Calculated properties

CH3 adsorbed on Mo(110) precovered with 12.5 CO per nm², 1.12 nm² cell by r²SCAN+rVV10//rev-vdW-DF2 (remark: the same calculation in rev-vdW-DF2 missed its lab check on clean surfaces) => adsorption energy E_ads (negative = bound) -1.71 eV, E_ads − E_ads(clean surface), positive if weaker 0.94 eV